First-principles data

Hf-Co-Al compound Hf2Co3Al [P6_3/mmc, no. 194], (10-10) slab, 8.7 Å film by r2SCAN (remark: doubtful: the cells may be in different spin or electronic states, so their differences needn't come from the stated change) => work function 3.92 eV